With HSE06 + SOC, we obtain for positive charge carriers (holes) in orthorhombic Li2ZnGeO4 (Pmn21) a highest power factor over relaxation time (300 K) of 18 ×10¹⁰ W/(m K² s), a highest power factor over relaxation time (600 K) of 31 ×10¹⁰ W/(m K² s) and a highest power factor over relaxation time (900 K) of 32 ×10¹⁰ W/(m K² s). Calculations on positive charge carriers (holes) in orthorhombic Ba2HfO4 (Pbam) with r2SCAN + SOC yield a highest power factor over relaxation time (300 K) of 20 ×10¹⁰ W/(m K² s), a highest power factor over relaxation time (600 K) of 28 ×10¹⁰ W/(m K² s) and a highest power factor over relaxation time (900 K) of 30 ×10¹⁰ W/(m K² s). Calculations on negative charge carriers (e⁻) in monoclinic CuCdGaS3 (Cm) with HSE06 + SOC yield a highest power factor over relaxation time (300 K) of 1.7 ×10¹⁰ W/(m K² s), a highest power factor over relaxation time (600 K) of 4.6 ×10¹⁰ W/(m K² s) and a highest power factor over relaxation time (900 K) of 8.3 ×10¹⁰ W/(m K² s). Calculations on negative charge carriers (e⁻) in rhombohedral CaBi2Te4 (R-3m) with HSE06 + SOC yield a highest power factor over relaxation time (300 K) of 3.2 ×10¹⁰ W/(m K² s), a highest power factor over relaxation time (600 K) of 9.0 ×10¹⁰ W/(m K² s) and a highest power factor over relaxation time (900 K) of 15 ×10¹⁰ W/(m K² s). With HSE06 + SOC, we obtain for positive charge carriers (holes) in orthorhombic SrYCuSe3 (Cmcm) a highest power factor over relaxation time (with a coefficient of at least 100 microvolt per K, 300 K) of 5.6 ×10¹⁰ W/(m K² s). Calculations on negative charge carriers (e⁻) in monoclinic Y4C7 (P21/c) with HSE06 + SOC yield a highest power factor over relaxation time (300 K) of 4.3 ×10¹⁰ W/(m K² s), a highest power factor over relaxation time (600 K) of 12 ×10¹⁰ W/(m K² s) and a highest power factor over relaxation time (900 K) of 24 ×10¹⁰ W/(m K² s). Calculations on positive charge carriers (holes) in tetragonal MgCd2ZnTe4 (I-4) with r2SCAN + SOC yield a highest power factor over relaxation time (300 K) of 6.3 ×10¹⁰ W/(m K² s), a highest power factor over relaxation time (600 K) of 18 ×10¹⁰ W/(m K² s) and a highest power factor over relaxation time (900 K) of 35 ×10¹⁰ W/(m K² s). Calculations on holes in AgInGa4Te8 (C2) with r2SCAN + SOC (remark: The undoped crystal's own electrons and holes change the coefficient by 10 μV/K or more up to 10¹⁸ per cm³ at 600 K and up to 10¹⁹ at 900 K, and the second set's often at heavier doping and lower temperature too. Those values, of which some even have their sign reversed, hang on the gap, and on giving electrons and holes the same relaxation time. r2SCAN usually makes a gap too narrow. HSE06 gives these bands a gap of 0.75 eV) yield a highest power factor over relaxation time (with a coefficient of at least 100 microvolt per K, 300 K) of 6.5 ×10¹⁰ W/(m K² s). Calculations on holes in Ag2ZnGeS4 (Pmn21) with HSE06 + SOC yield a highest power factor over relaxation time (with a coefficient of at least 100 microvolt per K, 300 K) of 6.9 ×10¹⁰ W/(m K² s). Calculations on electrons in Cu2InAlS4 (I-42m) with HSE06 + SOC yield a highest power factor over relaxation time (with a coefficient of at least 100 microvolt per K, 900 K) of 9.6 ×10¹⁰ W/(m K² s). Calculations on positive charge carriers (holes) in orthorhombic Na2SiO3 (Cmc21) with HSE06 + SOC yield a highest power factor over relaxation time (300 K) of 21 ×10¹⁰ W/(m K² s), a highest power factor over relaxation time (600 K) of 27 ×10¹⁰ W/(m K² s) and a highest power factor over relaxation time (900 K) of 25 ×10¹⁰ W/(m K² s). Calculations on holes in AgGaSeS (I212121) with HSE06 + SOC yield a highest power factor over relaxation time (300 K) of 16 ×10¹⁰ W/(m K² s), a highest power factor over relaxation time (600 K) of 35 ×10¹⁰ W/(m K² s) and a highest power factor over relaxation time (900 K) of 46 ×10¹⁰ W/(m K² s).